Calculated properties

Q: What does r2SCAN+rVV10 give for the ligand transfer Cl* + H(Me2amd) → Me2amd* + HCl (Me2amd = N,N'-dimethylacetamidinate), which hands Me2amd to a top Co atom (originally bonded to 5 Cl) on CoCl2(10-14) (1.49 nm² cell) (remark: the product has a lower form)?
A: The length of the new N-Co bond in the product is 1.97 Å.